Q: What does DFT-r2SCAN give for BaSbAs (P21/m, monoclinic)?
A: The crystallographic density D_x is 5.60 g/cm3, the decomposition energy (negative if stable) is -4 meV per atom, the cohesive energy per atom is 3.42 eV/atom and the density of states at the Fermi level is 0.32 per eV per atom.

Task: estimate the r²SCAN+rVV10 result for ordered ZnTe0.8Se0.2 (I-4, tetragonal).
Answer: crystallographic density D_x 5.66 g/cm3, decomposition energy (negative if stable) 9 meV per atom and cohesive energy per atom 2.70 eV/atom